Formula  Space group  System  Method  Result
Sn2Pt7Ba3  R-3m  -  r2SCAN  ħω_p (intraband, unscreened) 3.48 eV; smallest eigenvalue of the unscreened plasma frequency tensor 2.44 eV; first (lowest) plasmon energy 11.32 eV; localized surface plasmon resonance quality factor −ε1/ε2 at 633 nm 0.29; solar absorptance αs (opaque) 41 %; luminous transmittance of a 10 nm thick film 30 %
In2RuCe  Cmcm  -  r2SCAN  average interband dielectric loss factor ε″ over the 800–2500 nm band 27
Mo2InTlO8  Pnma  -  HSE06  computed band gap 4.9 eV
Ba2Ir4Sn3Sb  P-4m2  193Ir Mössbauer spectrum  r2SCAN  average Mössbauer isomer shift (IS) referenced to iridium metal -0.29 mm/s
AmMnSe3  Cmcm  -  HSE06  computed Eg (one spin channel) 1.45 eV
SnU2Rb2Te6  C2/m  -  r2SCAN+rVV10  size of the spin moment per uranium atom with spin-orbit interaction included 2.10 μ_B
ZnIr4Nb5  P4/mmm  -  r2SCAN  ħω_p (intraband, unscreened) 6.22 eV; smallest eigenvalue of the unscreened plasma frequency tensor 4.55 eV; first (lowest) plasmon energy 13.67 eV; solar absorptance αs (opaque) 38 %; luminous transmittance of a 10 nm thick film 14 %; hyperbolic spectral bandwidth Δ(ħω) 0.00 eV
CuPd8As2  Cm  -  r2SCAN  partial DOS of Pd 4d states at EF per eV and Pd atom 0.34; partial DOS of Cu 3d states at EF per eV and Cu atom 0.25; partial DOS of As 4s states at EF per eV and As atom 0.089; partial DOS of As 4p states at EF per eV and As atom 0.42
YZnAl  P63/mmc  -  r2SCAN  ε2^inter(3 eV) 13; ε2^inter(5 eV) 8.3
GeSb2Te4 (GST124)  Pbam  -  r2SCAN+rVV10  density of states effective mass for electrons 0.50 m_0; effective density of states at the conduction band edge at room temperature 8.8e+18 cm⁻³; energy separation between the two lowest conduction bands 0.42 eV; effective hole mass 0.39 m_0; effective hole mass for density of states calculations 1.7 m_0; valence-band effective DOS at room temperature 5.4e+19 cm⁻³
CaMgAl3  I-4m2  -  r2SCAN  bulk modulus K 54 GPa
K4PoO4  P-1  -  r2SCAN  mean Bader atomic volume of potassium 21.5 Å3; mean Bader atomic volume of polonium 25.9 Å3; mean Bader atomic volume of oxygen 19.7 Å3
C5H6ClN3O2  P-1  -  r2SCAN+rVV10 shifted to the HSE06 gap  refractive index in the long-wavelength limit 1.82; optical permittivity ε_opt 3.31; refractive index at 589 nm 1.90; long-wavelength refractive-index anisotropy 0.481; double refraction for 589 nm light 0.622; constringence 11
In5Y4Ba  P4/mmm  -  r2SCAN  absorption cross section per unit volume of a small sphere in water from 400 to 700 nm 16 μm²/μm³; absorption cross section per unit volume of a small sphere in water from 700 to 1350 nm 4.7 μm²/μm³
Na6S2O8IF  Fm-3m  -  r2SCAN  mean atomic volume 15 Å³/atom
ZrHf2N  Pnna  -  r2SCAN  optical reflectivity R at 450 nm 49 %; optical reflectivity R at 550 nm 49 %; optical reflectivity R at 633 nm 51 %; optical reflectivity R at 650 nm 52 %
Gd2(CN2)NCl  Cmmm  -  r2SCAN  energy separation to the next valence band of the same spin 0.39 eV
Mo2MgO4  Fd-3m  -  r2SCAN+U  shear modulus of elasticity 42.9 GPa; modulus of elasticity 118 GPa; ν 0.38; volumetric mass density 5.49 g/cc; bulk modulus (K) 158 GPa; universal anisotropy index A^U 0.00
Cu2InGaTe4  I-4  -  r2SCAN+rVV10 shifted to the HSE06 gap  computed excess of the optical onset over the energy gap 0.03 eV; photon energy at which the direct absorption coefficient reaches 10 μm⁻¹ 2.07 eV; α at 589 nm (direct transitions only) 11 per μm; theoretical maximum power conversion efficiency of a 0.5 μm thick solar cell from direct absorption 31.5 %
InCrSe2  R3m  -  r2SCAN  free-carrier plasma frequency 1.77 eV; rms electron group velocity at EF 4.39 ×10⁵ m/s; ρ0λ product 73.6 ×10⁻¹⁶ Ω m²; ħω_p,min 1.71 eV; maximum Drude plasma frequency 1.88 eV; ρ0λ along the best axis 69.4 ×10⁻¹⁶ Ω m²
Sn4Pt2Ru  R-3m  99Ru nuclear gamma resonance (NGR) spectrum  r2SCAN  ruthenium isomer shift referenced to metallic ruthenium -0.53 mm/s; Mössbauer quadrupole coupling of ruthenium -0.62 mm/s; EFG tensor eigenvalue Vzz for Ru -8.02 ×10²¹ V/m²; EFG asymmetry (Ru) 0.00
Na3Tl3PuI8  R-3m  -  r2SCAN+U  electron occupation of the 6s subshell per thallium atom 2.0; centroid of the occupied Tl 6s PDOS (E_VBM = 0) -6.65 eV; electron occupation of the 6p subshell per thallium atom 0.9; electron occupation of the 6d subshell per plutonium atom 1.4; electron occupation of the 5f subshell per plutonium atom 6.0; centroid of the occupied Pu 5f PDOS (E_VBM = 0) -0.33 eV
Zn11Zr  I41/amd  -  r2SCAN  shortest Zn–Zn bond length 2.48 Å; shortest Zr–Zn distance 3.14 Å
Sn2Ni3  R-3m  -  r2SCAN  free-carrier plasma frequency 2.67 eV; rms electron group velocity at EF 2.78 ×10⁵ m/s; ρ0λ product 20.6 ×10⁻¹⁶ Ω m²; ħω_p,min 2.57 eV; maximum Drude plasma frequency 2.86 eV; ρ0λ along the best axis 18.9 ×10⁻¹⁶ Ω m²
C8H12N2NiO4S  Pmc21  -  r2SCAN+rVV10  stiffness matrix element C11 145 GPa; stiffness matrix element C12 28.7 GPa; stiffness matrix element C13 23.2 GPa; stiffness matrix element C22 52.7 GPa; stiffness matrix element C23 26.0 GPa; stiffness matrix element C33 54.7 GPa
Rb2CaBe2Se4  C2/m  -  r2SCAN+rVV10  E_above_hull 35 meV per atom; crystal binding energy relative to isolated atoms 3.89 eV per atom; volumetric mass density 3.97 g/cc
CuBi3S5  C2/m  -  r2SCAN shifted to the HSE06 gap  refractive index n for 589 nm light polarised at 28° to the c axis 4.10; n (λ = 589 nm, E at 32° to a) 4.59; n (E ∥ b, λ = 589 nm) 4.78
Bi2AgSr2  C2/m  -  r2SCAN+rVV10  bulk modulus K 39 GPa
SnV2  I4/mmm  -  r2SCAN  stiffness matrix element C11 200 GPa; stiffness matrix element C12 60.3 GPa; stiffness matrix element C13 71.9 GPa; stiffness matrix element C33 231 GPa; stiffness matrix element C44 102 GPa; stiffness matrix element C66 92.3 GPa
SnMnLaBaO6  Cm  -  r2SCAN+U shifted to the HSE06 gap  refractive index in the long-wavelength limit 2.14; optical permittivity ε_opt 4.59; refractive index at 589 nm 2.26; long-wavelength refractive-index anisotropy 0.108; double refraction for 589 nm light 0.117; photon energy at which the direct absorption coefficient reaches 1 μm⁻¹ 2.69 eV
PdMgBa  P4/nmm  -  r2SCAN  density of electronic states at εF 0.30 per eV per atom
Ru2NiZrB  P4/mmm  -  r2SCAN  partial DOS of Zr 4d states at EF per eV and Zr atom 0.057; partial DOS of Ni 3d states at EF per eV and Ni atom 0.27; partial DOS of Ru 4d states at EF per eV and Ru atom 0.40; partial DOS of B 2p states at EF per eV and B atom 0.033